Relaxed structures from a DFT study of interstitial B at the Si core of the basal 90° Shockley partial in SiC (P63mc)

They can include metastable forms and reference structures, such as a clean host or a free molecule. Learned potentials proposed many of the starting structures, and made any amorphous part.

The defect in the dipole's cell (BC448Si448, charge -1), relaxed in r2SCAN:
897
Lattice="19.5527 -20.1928 -1.5565 17.7566 20.1928 1.5522 0 0 12.3107" pbc="T T T"
Si 8.978 -2.388 -0.185
C 8.893 -5.504 -0.064
C 17.575 -17.971 -0.017
Si 19.365 -17.345 -0.012
C 19.45 -15.452 -0.013
Si 15.933 -14.802 -0.012
Si 21.239 -14.824 -0.014
C 15.967 -12.911 -0.012
C 21.282 -12.922 -0.015
Si 14.202 -12.283 -0.015
Si 19.51 -12.289 -0.014
Si 24.853 -12.307 -0.022
C 14.204 -10.407 -0.015
C 19.522 -10.397 -0.013
C 24.868 -10.398 -0.017
Si 12.429 -9.795 -0.017
Si 17.743 -9.769 -0.013
Si 23.087 -9.751 -0.014
Si 28.436 -9.764 -0.02
C 12.414 -7.92 -0.021
C 17.724 -7.876 -0.012
C 23.082 -7.844 -0.011
C 28.451 -7.841 -0.016
Si 8.886 -7.354 -0.037
Si 14.174 -7.287 -0.013
Si 19.495 -7.239 -0.01
Si 24.868 -7.186 -0.012
Si 30.247 -7.227 -0.014
C 14.133 -5.409 -0.009
C 19.44 -5.35 -0.007
C 24.843 -5.287 -0.01
C 30.29 -5.328 -0.011
Si 10.648 -4.889 -0.02
Si 5.414 -4.812 -0.022
Si 15.878 -4.751 -0.005
Si 21.209 -4.7 -0.008
Si 32.103 -4.712 -0.01
Si 26.654 -4.587 -0.002
C 10.656 -3.058 -0.009
C 5.496 -2.926 -0.02
C 15.775 -2.859 0.004
C 21.082 -2.806 -0.007
C 32.212 -2.812 -0.009
B 26.637 -2.551 0.012
Si 13.991 -2.257 0.005
Si 3.796 -2.238 0.009
Si 19.266 -2.196 -0.001
Si 30.428 -2.163 -0.014
Si 24.658 -2.055 0.002
C 13.783 -0.369 0.029
C 19.038 -0.311 0.006
C 36.013 -0.309 -0.008
C 24.205 -0.195 -0.015
C 4.059 -0.346 0.07
Si 5.934 0.243 0.122
Si 11.99 0.226 0.072
Si 27.106 0.59 0.629
Si 9.406 0.202 1.201
C 8.076 -3.028 1.362
C 8.965 2.093 1.412
C 20.231 -17.981 1.531
Si 22.038 -17.362 1.535
C 22.117 -15.466 1.527
C 16.805 -15.436 1.525
Si 18.582 -14.81 1.526
Si 23.917 -14.85 1.52
C 13.323 -12.885 1.526
C 18.622 -12.914 1.525
C 23.953 -12.939 1.519
Si 16.855 -12.285 1.525
Si 22.178 -12.293 1.523
C 11.549 -10.411 1.523
C 16.86 -10.401 1.525
C 22.192 -10.394 1.525
C 27.542 -10.413 1.519
Si 9.773 -9.806 1.52
Si 15.085 -9.781 1.525
Si 20.411 -9.76 1.526
Si 25.763 -9.75 1.522
C 9.767 -7.942 1.509
C 15.065 -7.897 1.525
C 20.396 -7.861 1.529
C 25.769 -7.831 1.525
Si 11.533 -7.327 1.524
Si 16.828 -7.259 1.528
Si 22.175 -7.218 1.527
Si 27.559 -7.185 1.527
C 6.261 -5.455 1.514
C 11.512 -5.466 1.528
C 16.776 -5.373 1.532
C 22.127 -5.324 1.53
C 27.576 -5.28 1.537
Si 8.034 -4.877 1.456
Si 13.246 -4.79 1.53
Si 18.532 -4.725 1.533
Si 23.907 -4.656 1.519
Si 29.397 -4.664 1.531
C 2.898 -2.871 1.54
C 13.17 -2.899 1.543
C 18.412 -2.832 1.539
C 23.765 -2.762 1.531
C 29.507 -2.771 1.548
Si 6.377 -2.358 1.525
Si 11.399 -2.313 1.526
Si 16.612 -2.218 1.545
Si 21.94 -2.168 1.537
Si 33.144 -2.188 1.532
C 1.35 -0.318 1.548
C 21.665 -0.283 1.542
C 33.379 -0.293 1.51
Si 19.878 0.33 1.548
Si 35.169 0.328 1.527
Si 29.959 0.385 1.545
Si 25.008 0.569 1.487
C 3.352 2.194 1.549
C 19.707 2.225 1.548
Si 5.18 2.797 1.543
Si 10.75 2.754 1.515
Si 16.148 2.819 1.549
Si 21.448 2.876 1.547
Si 31.852 2.885 1.543
C 5.246 4.697 1.534
C 10.685 4.656 1.53
C 16.062 4.71 1.544
C 21.383 4.761 1.549
C 31.917 4.773 1.542
Si 7.054 5.308 1.507
Si 12.467 5.312 1.539
Si 17.833 5.355 1.545
Si 28.416 5.455 1.544
C 7.076 7.228 1.524
C 12.443 7.22 1.54
C 17.796 7.25 1.543
C 23.112 7.296 1.546
C 28.422 7.321 1.539
Si 10.654 7.849 1.536
Si 16.012 7.867 1.543
Si 21.336 7.893 1.544
Si 26.647 7.917 1.542
C 10.661 9.764 1.539
C 16.009 9.76 1.542
C 21.328 9.77 1.541
C 26.644 9.779 1.534
Si 14.232 10.395 1.542
Si 19.558 10.397 1.542
Si 24.868 10.386 1.538
C 14.259 12.3 1.544
C 19.575 12.287 1.543
C 24.869 12.253 1.533
Si 16.045 12.924 1.544
Si 21.35 12.9 1.54
C 16.107 14.818 1.547
C 21.395 14.781 1.541
Si 17.9 15.447 1.548
Si 27.71 -2.064 1.602
C 11.155 -0.424 1.593
C 16.386 -0.333 1.564
Si 3.155 0.302 1.566
Si 14.568 0.282 1.586
C 14.376 2.175 1.552
C 30.085 2.282 1.558
C 24.865 2.432 1.566
Si 26.625 3.023 1.612
C 26.646 4.872 1.575
Si 23.134 5.419 1.552
C 18.017 17.343 1.554
Si 16.267 17.988 1.551
C 6.747 -0.523 1.758
C 28.222 -0.222 1.807
C 8.279 -0.528 2.472
Si 8.812 -2.358 2.905
Si 8.886 -7.34 3.044
C 8.882 -5.48 3.019
Si 10.622 -4.833 3.049
Si 24.68 -2.113 3.036
C 24.332 -0.231 3.037
C 30.841 -0.25 3.04
Si 7.939 2.718 2.971
C 7.951 4.639 3.025
C 17.579 -17.967 3.065
Si 19.366 -17.343 3.068
C 19.451 -15.449 3.066
Si 15.948 -14.785 3.065
Si 21.239 -14.822 3.065
C 15.976 -12.9 3.065
C 21.281 -12.921 3.063
Si 14.207 -12.281 3.066
Si 19.51 -12.288 3.065
Si 24.854 -12.31 3.056
C 14.207 -10.407 3.065
C 19.521 -10.397 3.066
C 24.868 -10.399 3.061
Si 12.432 -9.798 3.062
Si 17.743 -9.769 3.066
Si 23.087 -9.752 3.063
Si 28.436 -9.763 3.06
C 12.42 -7.929 3.058
C 17.723 -7.876 3.067
C 23.081 -7.842 3.066
C 28.451 -7.84 3.068
Si 14.176 -7.287 3.063
Si 19.494 -7.24 3.068
Si 24.866 -7.19 3.062
Si 30.243 -7.213 3.072
C 14.136 -5.41 3.065
C 19.44 -5.351 3.072
C 24.84 -5.281 3.062
C 30.28 -5.299 3.082
Si 5.414 -4.817 3.064
Si 15.878 -4.749 3.072
Si 21.208 -4.702 3.07
Si 32.102 -4.706 3.073
Si 26.636 -4.613 3.054
C 5.502 -2.94 3.072
C 10.578 -2.939 3.056
C 15.771 -2.856 3.081
C 21.078 -2.809 3.078
C 32.213 -2.811 3.083
C 26.58 -2.69 3.07
Si 13.982 -2.251 3.087
Si 3.791 -2.248 3.08
Si 19.265 -2.198 3.081
Si 30.442 -2.119 3.073
C 13.696 -0.369 3.142
C 3.975 -0.349 3.11
C 19.04 -0.313 3.086
C 36.018 -0.306 3.075
Si 5.767 0.24 3.146
Si 0.511 0.319 3.092
Si 17.243 0.309 3.093
Si 22.515 0.363 3.068
Si 32.58 0.353 3.061
C 6.066 2.131 3.066
C 11.658 2.116 3.087
C 17.061 2.203 3.086
C 22.327 2.257 3.091
C 32.715 2.25 3.075
C 27.52 2.391 3.141
Si 13.449 2.779 3.091
Si 18.815 2.844 3.085
Si 34.485 2.866 3.075
Si 24.037 2.955 3.11
Si 29.274 2.999 3.088
C 13.373 4.677 3.081
C 18.733 4.732 3.084
C 24.011 4.825 3.105
C 29.294 4.853 3.079
Si 9.756 5.276 3.064
Si 15.153 5.332 3.083
Si 20.491 5.379 3.086
Si 31.066 5.432 3.079
Si 25.763 5.469 3.101
C 9.757 7.203 3.073
C 15.121 7.234 3.082
C 20.458 7.268 3.083
C 25.76 7.33 3.087
Si 7.977 7.862 3.067
Si 13.333 7.854 3.081
Si 18.68 7.879 3.082
Si 23.986 7.915 3.085
Si 29.308 7.917 3.078
C 13.336 9.758 3.081
C 18.672 9.766 3.081
C 23.981 9.779 3.079
Si 11.557 10.409 3.081
Si 16.9 10.396 3.081
Si 22.21 10.395 3.08
C 11.581 12.325 3.087
C 16.924 12.293 3.082
C 22.219 12.275 3.079
Si 13.375 12.939 3.084
Si 18.704 12.917 3.082
Si 23.993 12.87 3.072
C 13.431 14.836 3.088
C 18.762 14.806 3.085
Si 20.545 15.427 3.083
Si 15.236 15.459 3.087
C 15.353 17.356 3.092
Si 18.92 17.977 3.093
Si 11.819 0.217 3.188
Si 27.895 0.58 3.457
Si 8.34 0.212 4.293
C 8.062 -3.007 4.496
Si 29.992 0.536 4.5
C 8.793 2.08 4.502
C 20.227 -17.98 4.609
Si 22.034 -17.359 4.611
C 22.116 -15.465 4.603
C 16.803 -15.438 4.605
Si 18.58 -14.812 4.606
Si 23.916 -14.848 4.596
C 13.321 -12.892 4.604
C 18.622 -12.915 4.605
C 23.952 -12.938 4.595
Si 16.855 -12.285 4.606
Si 22.177 -12.293 4.601
C 11.55 -10.412 4.602
C 16.86 -10.401 4.606
C 22.192 -10.393 4.603
C 27.54 -10.413 4.596
Si 9.774 -9.808 4.597
Si 15.085 -9.78 4.605
Si 20.411 -9.76 4.605
Si 25.763 -9.75 4.599
C 9.768 -7.944 4.583
C 15.064 -7.895 4.604
C 20.397 -7.859 4.607
C 25.767 -7.828 4.603
Si 11.531 -7.325 4.589
Si 16.828 -7.259 4.607
Si 22.176 -7.217 4.605
Si 27.554 -7.179 4.603
C 6.262 -5.461 4.596
C 11.511 -5.46 4.582
C 16.775 -5.374 4.61
C 22.132 -5.321 4.608
C 27.548 -5.25 4.61
Si 8.025 -4.868 4.555
Si 13.252 -4.801 4.604
Si 18.532 -4.726 4.612
Si 23.914 -4.66 4.603
Si 29.351 -4.608 4.602
C 2.901 -2.865 4.621
C 13.183 -2.921 4.614
C 18.412 -2.834 4.619
C 23.812 -2.757 4.605
C 29.356 -2.629 4.601
Si 11.418 -2.367 4.626
Si 6.381 -2.299 4.608
Si 16.613 -2.219 4.621
Si 21.954 -2.169 4.611
Si 33.154 -2.183 4.608
Si 27.374 -2.066 4.637
C 1.363 -0.318 4.644
C 16.4 -0.334 4.629
C 21.689 -0.287 4.611
C 33.395 -0.29 4.606
Si 14.592 0.284 4.643
Si 19.888 0.329 4.62
Si 35.176 0.332 4.616
Si 25.078 0.4 4.6
C 3.365 2.189 4.634
C 14.392 2.177 4.625
C 19.707 2.222 4.625
C 24.938 2.304 4.627
C 30.147 2.395 4.616
Si 10.68 2.682 4.599
Si 5.199 2.782 4.627
Si 16.155 2.822 4.624
Si 21.448 2.869 4.627
Si 31.896 2.933 4.615
Si 26.647 3.004 4.645
C 10.652 4.615 4.61
C 5.253 4.687 4.614
C 16.066 4.712 4.621
C 21.381 4.757 4.625
C 31.94 4.807 4.616
C 26.646 4.86 4.634
Si 7.061 5.294 4.587
Si 12.449 5.292 4.616
Si 17.834 5.356 4.622
Si 23.126 5.429 4.631
Si 28.417 5.453 4.624
C 7.079 7.22 4.602
C 12.435 7.21 4.617
C 17.797 7.251 4.621
C 23.107 7.303 4.625
C 28.421 7.321 4.62
Si 10.651 7.849 4.613
Si 16.012 7.867 4.62
Si 21.333 7.896 4.622
Si 26.647 7.923 4.621
C 10.66 9.763 4.617
C 16.01 9.761 4.62
C 21.326 9.773 4.619
C 26.644 9.782 4.613
Si 14.233 10.397 4.619
Si 19.557 10.398 4.62
Si 24.868 10.39 4.615
C 14.261 12.301 4.621
C 19.575 12.287 4.621
C 24.869 12.259 4.611
Si 16.047 12.925 4.622
Si 21.349 12.9 4.619
C 16.11 14.818 4.624
C 21.394 14.78 4.62
Si 17.902 15.448 4.625
C 18.02 17.345 4.632
Si 16.271 17.989 4.63
C 6.595 -0.403 4.687
C 26.835 -0.231 4.698
Si 3.181 0.298 4.668
C 11.024 -0.537 4.836
C 9.483 -0.556 5.513
Si 8.977 -2.388 5.97
C 17.569 -17.971 6.147
Si 19.362 -17.346 6.149
C 19.449 -15.453 6.146
Si 15.931 -14.804 6.142
Si 21.238 -14.825 6.144
C 15.966 -12.912 6.142
C 21.281 -12.922 6.142
Si 14.201 -12.285 6.144
Si 19.509 -12.29 6.144
Si 24.852 -12.308 6.134
C 14.204 -10.409 6.143
C 19.522 -10.397 6.144
C 24.867 -10.397 6.139
Si 12.43 -9.795 6.141
Si 17.743 -9.769 6.145
Si 23.086 -9.752 6.142
Si 28.436 -9.763 6.135
C 12.414 -7.92 6.136
C 17.724 -7.876 6.146
C 23.081 -7.842 6.145
C 28.45 -7.837 6.139
Si 8.886 -7.353 6.119
Si 14.174 -7.287 6.143
Si 19.495 -7.24 6.147
Si 24.865 -7.193 6.144
Si 30.244 -7.214 6.131
C 8.893 -5.504 6.092
C 14.133 -5.409 6.147
C 19.442 -5.35 6.15
C 24.837 -5.284 6.149
C 30.278 -5.299 6.125
Si 10.648 -4.889 6.136
Si 5.414 -4.812 6.134
Si 21.211 -4.702 6.149
Si 32.098 -4.701 6.137
C 10.655 -3.058 6.146
C 5.497 -2.926 6.136
C 32.192 -2.799 6.132
Si 30.407 -2.113 6.118
C 30.726 -0.227 6.073
Si 32.53 0.359 6.12
C 11.685 2.118 6.142
Si 7.95 2.722 6.09
C 7.955 4.643 6.124
Si 9.756 5.28 6.144
Si 7.977 7.862 6.144
Si 15.878 -4.751 6.15
Si 26.631 -4.622 6.164
C 15.774 -2.86 6.159
C 21.09 -2.808 6.154
C 26.571 -2.696 6.201
Si 13.99 -2.257 6.16
Si 3.797 -2.238 6.166
Si 19.269 -2.198 6.157
Si 24.655 -2.108 6.172
C 13.781 -0.37 6.185
C 4.058 -0.345 6.227
C 19.046 -0.313 6.163
C 36.012 -0.307 6.159
C 24.276 -0.244 6.157
Si 11.99 0.226 6.227
Si 0.499 0.321 6.172
Si 17.236 0.309 6.172
Si 22.509 0.355 6.16
C 6.097 2.14 6.183
C 17.059 2.202 6.166
C 22.335 2.251 6.159
C 32.706 2.25 6.152
C 27.499 2.399 6.176
Si 13.461 2.791 6.154
Si 18.815 2.841 6.164
Si 24.053 2.937 6.157
Si 34.481 2.863 6.157
Si 29.264 2.956 6.156
C 13.378 4.684 6.156
C 18.732 4.73 6.162
C 24.016 4.813 6.157
C 29.288 4.827 6.161
Si 15.156 5.335 6.158
Si 20.492 5.376 6.163
Si 31.059 5.422 6.155
Si 25.767 5.463 6.166
C 9.757 7.205 6.15
C 15.122 7.236 6.158
C 20.458 7.266 6.161
C 25.761 7.326 6.16
Si 13.333 7.854 6.155
Si 18.68 7.878 6.16
Si 23.987 7.914 6.161
Si 29.308 7.917 6.158
C 13.336 9.757 6.156
C 18.673 9.765 6.159
C 23.982 9.779 6.155
Si 11.558 10.407 6.155
Si 16.9 10.396 6.159
Si 22.21 10.395 6.158
C 11.584 12.321 6.158
C 16.925 12.293 6.16
C 22.219 12.274 6.157
Si 13.378 12.939 6.16
Si 18.704 12.917 6.16
Si 23.994 12.867 6.152
C 13.435 14.836 6.163
C 18.763 14.807 6.163
Si 20.546 15.43 6.162
Si 15.239 15.459 6.164
C 15.359 17.355 6.168
Si 18.923 17.979 6.174
Si 5.934 0.243 6.277
Si 27.199 0.574 6.326
Si 9.406 0.203 7.357
C 8.076 -3.028 7.518
C 28.23 -0.261 7.539
Si 8.034 -4.877 7.612
Si 29.948 0.382 7.636
C 8.965 2.093 7.568
C 20.228 -17.983 7.689
Si 22.036 -17.364 7.691
C 22.116 -15.467 7.684
C 16.792 -15.446 7.682
Si 23.917 -14.851 7.676
Si 18.573 -14.816 7.683
C 13.319 -12.901 7.682
C 18.618 -12.918 7.682
C 23.952 -12.939 7.675
Si 16.85 -12.292 7.682
Si 22.177 -12.294 7.68
C 11.549 -10.416 7.68
C 16.859 -10.406 7.682
C 22.193 -10.393 7.681
C 27.541 -10.414 7.673
Si 9.774 -9.81 7.677
Si 15.084 -9.783 7.682
Si 20.411 -9.76 7.683
Si 25.763 -9.751 7.678
C 9.768 -7.944 7.665
C 15.065 -7.899 7.681
C 20.397 -7.86 7.685
C 25.769 -7.829 7.682
Si 11.533 -7.328 7.68
Si 16.828 -7.26 7.684
Si 22.176 -7.218 7.685
Si 27.559 -7.188 7.683
C 6.261 -5.455 7.67
C 11.512 -5.467 7.684
C 16.776 -5.374 7.688
C 22.13 -5.324 7.689
C 27.572 -5.27 7.685
Si 13.245 -4.79 7.685
Si 18.532 -4.726 7.689
Si 23.91 -4.663 7.693
Si 29.402 -4.672 7.679
C 2.897 -2.871 7.696
C 13.169 -2.9 7.698
C 18.411 -2.834 7.693
C 23.796 -2.768 7.702
C 29.483 -2.775 7.673
Si 6.377 -2.358 7.681
Si 11.399 -2.313 7.682
Si 16.611 -2.219 7.699
Si 21.95 -2.169 7.699
Si 33.138 -2.187 7.676
Si 27.684 -2.102 7.659
C 11.154 -0.424 7.748
C 1.349 -0.319 7.708
C 16.385 -0.334 7.718
C 21.686 -0.288 7.7
C 33.344 -0.29 7.679
Si 3.154 0.302 7.723
Si 14.567 0.281 7.74
Si 19.89 0.329 7.703
Si 35.151 0.329 7.692
Si 25.142 0.546 7.666
C 3.351 2.193 7.706
C 14.376 2.174 7.707
C 19.714 2.223 7.701
C 30.077 2.275 7.687
C 24.9 2.401 7.707
Si 5.179 2.797 7.699
Si 10.749 2.754 7.67
Si 16.147 2.819 7.703
Si 21.458 2.868 7.701
Si 31.847 2.882 7.69
Si 26.634 3.037 7.707
C 5.246 4.696 7.69
C 10.685 4.656 7.685
C 16.062 4.71 7.699
C 21.386 4.756 7.701
C 31.914 4.77 7.694
C 26.65 4.878 7.706
Si 7.054 5.307 7.662
Si 12.466 5.312 7.694
Si 17.832 5.355 7.7
Si 23.137 5.415 7.702
Si 28.421 5.452 7.7
C 7.076 7.227 7.679
C 12.442 7.221 7.695
C 17.795 7.25 7.698
C 23.113 7.293 7.699
C 28.424 7.319 7.697
Si 10.653 7.849 7.69
Si 16.011 7.866 7.698
Si 21.337 7.892 7.699
Si 26.648 7.915 7.7
C 10.66 9.763 7.692
C 16.009 9.76 7.698
C 21.328 9.77 7.697
C 26.644 9.777 7.692
Si 14.233 10.395 7.696
Si 19.558 10.397 7.698
Si 24.868 10.386 7.694
C 14.261 12.299 7.697
C 19.576 12.287 7.699
C 24.869 12.253 7.689
Si 16.047 12.924 7.699
Si 21.351 12.9 7.696
C 16.11 14.817 7.701
C 21.396 14.782 7.697
Si 17.902 15.447 7.703
C 18.02 17.344 7.709
Si 16.271 17.989 7.706
C 6.748 -0.523 7.913
C 8.279 -0.528 8.627
Si 27.403 0.524 8.975
Si 8.812 -2.359 9.061
Si 7.939 2.718 9.126
C 17.563 -17.974 9.22
Si 19.357 -17.347 9.223
C 19.445 -15.454 9.221
Si 15.925 -14.809 9.222
Si 21.235 -14.824 9.22
C 15.965 -12.917 9.221
C 21.279 -12.922 9.218
Si 14.201 -12.29 9.221
Si 19.507 -12.291 9.22
Si 24.855 -12.31 9.211
C 14.205 -10.414 9.22
C 19.521 -10.398 9.221
C 24.869 -10.399 9.216
Si 12.432 -9.801 9.218
Si 17.742 -9.771 9.221
Si 28.436 -9.766 9.213
Si 23.089 -9.75 9.22
C 12.42 -7.931 9.213
C 17.723 -7.877 9.223
C 23.086 -7.838 9.223
C 28.453 -7.846 9.217
Si 8.886 -7.341 9.199
Si 14.176 -7.288 9.218
Si 19.494 -7.24 9.224
Si 24.873 -7.184 9.224
Si 30.249 -7.23 9.217
C 8.882 -5.481 9.174
C 14.136 -5.41 9.22
C 19.439 -5.351 9.227
C 24.853 -5.269 9.226
C 30.294 -5.332 9.217
Si 5.414 -4.818 9.219
Si 10.622 -4.834 9.204
Si 15.878 -4.749 9.227
Si 21.208 -4.701 9.229
Si 32.107 -4.715 9.218
Si 26.656 -4.597 9.218
C 5.502 -2.94 9.228
C 10.578 -2.939 9.212
C 15.77 -2.856 9.236
C 21.077 -2.81 9.229
C 32.222 -2.817 9.214
C 26.644 -2.64 9.174
Si 13.981 -2.251 9.242
Si 3.791 -2.248 9.235
Si 19.264 -2.198 9.232
Si 30.448 -2.161 9.215
Si 24.703 -2.098 9.228
C 19.038 -0.314 9.234
C 30.708 -0.266 9.214
C 36.005 -0.308 9.233
C 24.35 -0.23 9.214
Si 0.504 0.318 9.249
Si 17.242 0.309 9.245
Si 32.501 0.342 9.226
Si 22.53 0.361 9.231
C 6.067 2.13 9.222
C 11.658 2.116 9.242
C 17.061 2.203 9.239
C 32.676 2.235 9.234
C 22.336 2.255 9.241
C 27.487 2.374 9.217
Si 13.449 2.779 9.246
Si 18.816 2.844 9.237
Si 29.244 2.937 9.227
Si 34.46 2.856 9.235
C 7.952 4.639 9.18
C 13.373 4.677 9.236
C 18.733 4.732 9.237
C 24.016 4.82 9.249
C 29.286 4.811 9.234
Si 9.756 5.276 9.219
Si 15.153 5.332 9.238
Si 20.493 5.378 9.237
Si 31.052 5.41 9.234
C 9.757 7.203 9.228
C 15.121 7.234 9.237
C 20.459 7.267 9.237
C 25.765 7.314 9.243
Si 7.977 7.862 9.222
Si 13.333 7.854 9.236
Si 18.68 7.879 9.237
Si 23.99 7.907 9.238
Si 29.307 7.91 9.236
C 13.336 9.757 9.235
C 18.673 9.765 9.236
C 23.984 9.774 9.233
Si 11.558 10.408 9.23
Si 16.9 10.396 9.236
Si 22.212 10.393 9.235
C 11.582 12.324 9.228
C 16.925 12.293 9.238
C 22.22 12.273 9.234
Si 13.376 12.939 9.233
Si 18.704 12.917 9.238
Si 23.994 12.869 9.228
C 13.431 14.837 9.232
C 18.762 14.806 9.24
Si 20.545 15.427 9.239
Si 15.235 15.46 9.237
C 15.35 17.359 9.238
Si 18.92 17.977 9.249
C 3.976 -0.35 9.265
C 13.696 -0.369 9.297
Si 5.768 0.24 9.301
Si 11.819 0.217 9.343
Si 24.049 2.951 9.252
Si 25.775 5.445 9.256
Si 8.341 0.212 10.449
C 28.06 -0.237 10.488
C 9.768 -7.946 10.737
Si 11.531 -7.326 10.743
C 11.511 -5.461 10.737
Si 8.025 -4.869 10.71
C 8.062 -3.008 10.651
C 29.506 -2.78 10.739
Si 27.682 -2.094 10.7
Si 29.831 0.393 10.741
C 8.794 2.08 10.658
Si 7.061 5.294 10.742
C 20.227 -17.981 10.76
Si 22.033 -17.36 10.764
C 22.115 -15.465 10.757
C 16.793 -15.446 10.759
Si 18.574 -14.816 10.76
Si 23.916 -14.849 10.75
C 13.318 -12.902 10.76
C 18.618 -12.918 10.759
C 23.952 -12.938 10.75
Si 16.85 -12.291 10.759
Si 22.177 -12.293 10.755
C 11.549 -10.416 10.755
C 16.859 -10.405 10.759
C 22.193 -10.393 10.757
C 27.541 -10.415 10.751
Si 9.774 -9.81 10.751
Si 15.084 -9.781 10.758
Si 20.412 -9.759 10.759
Si 25.764 -9.75 10.755
C 15.064 -7.896 10.758
C 20.398 -7.859 10.761
C 25.77 -7.83 10.759
Si 16.827 -7.259 10.761
Si 22.179 -7.214 10.763
Si 27.558 -7.181 10.755
C 6.262 -5.462 10.751
C 16.774 -5.374 10.765
C 22.134 -5.319 10.764
C 27.573 -5.267 10.753
Si 13.252 -4.801 10.759
Si 18.531 -4.726 10.767
Si 29.399 -4.673 10.757
Si 23.918 -4.647 10.77
C 2.899 -2.866 10.775
C 13.184 -2.921 10.77
C 18.41 -2.833 10.772
C 23.794 -2.747 10.756
Si 11.418 -2.367 10.782
Si 6.381 -2.299 10.763
Si 16.613 -2.219 10.775
Si 21.951 -2.164 10.761
Si 33.143 -2.193 10.761
C 6.596 -0.403 10.843
C 1.364 -0.319 10.796
C 16.399 -0.333 10.782
C 21.666 -0.283 10.758
C 33.352 -0.297 10.76
Si 3.181 0.297 10.822
Si 14.592 0.284 10.797
Si 19.877 0.33 10.769
Si 35.15 0.327 10.769
Si 25.082 0.461 10.794
C 3.366 2.187 10.789
C 14.392 2.177 10.779
C 19.705 2.225 10.776
C 24.907 2.341 10.789
C 30.041 2.278 10.779
Si 10.68 2.682 10.754
Si 5.2 2.782 10.782
Si 16.155 2.822 10.778
Si 21.446 2.875 10.775
Si 26.651 2.929 10.812
Si 31.823 2.876 10.774
C 10.652 4.615 10.765
C 5.253 4.686 10.769
C 16.067 4.712 10.776
C 21.382 4.761 10.776
C 26.658 4.811 10.79
C 31.907 4.764 10.774
Si 12.45 5.291 10.771
Si 17.835 5.356 10.776
Si 23.13 5.428 10.779
Si 28.417 5.426 10.78
C 7.079 7.22 10.757
C 12.435 7.209 10.772
C 17.797 7.251 10.776
C 23.108 7.301 10.776
C 28.422 7.303 10.774
Si 10.652 7.849 10.768
Si 16.013 7.867 10.775
Si 21.335 7.895 10.776
Si 26.65 7.912 10.777
C 10.662 9.763 10.77
C 16.009 9.761 10.775
C 21.327 9.771 10.774
C 26.645 9.774 10.768
Si 14.232 10.397 10.773
Si 19.557 10.397 10.775
Si 24.87 10.385 10.771
C 14.259 12.302 10.774
C 19.575 12.287 10.776
C 24.87 12.256 10.766
Si 16.046 12.925 10.776
Si 21.35 12.898 10.774
C 16.107 14.819 10.777
C 21.394 14.779 10.776
Si 17.9 15.448 10.78
C 18.016 17.346 10.786
Si 16.264 17.988 10.783
C 11.025 -0.537 10.992
C 26.819 0.003 11.255
C 9.484 -0.556 11.668
Si 7.951 2.722 12.245
C 30.683 -0.265 12.277
Si 0.499 0.319 12.32
Si 17.233 0.309 12.326
Si 32.501 0.343 12.292
Si 22.465 0.377 12.302
C 6.097 2.14 12.338
C 11.685 2.118 12.297
C 17.058 2.203 12.321
C 32.678 2.235 12.307
C 22.314 2.269 12.315
Si 13.461 2.791 12.31
Si 18.814 2.842 12.318
Si 29.231 2.924 12.343
Si 34.463 2.855 12.31
Si 24.032 2.963 12.317
C 7.955 4.643 12.28
C 13.379 4.684 12.311
C 18.733 4.731 12.317
C 24.011 4.828 12.315
C 29.282 4.805 12.322
Si 9.757 5.28 12.299
Si 15.157 5.335 12.313
Si 20.492 5.378 12.317
Si 25.775 5.44 12.324
Si 31.049 5.408 12.315
C 9.758 7.205 12.305
C 15.123 7.236 12.313
C 20.459 7.267 12.316
C 25.766 7.311 12.314
Si 7.977 7.862 12.299
Si 13.334 7.853 12.31
Si 18.68 7.879 12.315
Si 23.99 7.906 12.315
Si 29.307 7.911 12.31
C 13.338 9.756 12.311
C 18.672 9.765 12.314
C 23.984 9.774 12.311
Si 11.559 10.404 12.311
Si 16.899 10.396 12.314
Si 22.212 10.392 12.313
C 11.584 12.315 12.313
C 16.923 12.294 12.315
C 22.22 12.272 12.312
Si 13.376 12.937 12.315
Si 18.703 12.918 12.315
Si 23.994 12.866 12.306
C 13.434 14.834 12.317
C 18.761 14.807 12.318
Si 20.545 15.43 12.317
Si 15.236 15.458 12.318
C 15.353 17.356 12.322
Si 18.921 17.978 12.329
C 27.476 2.377 12.418
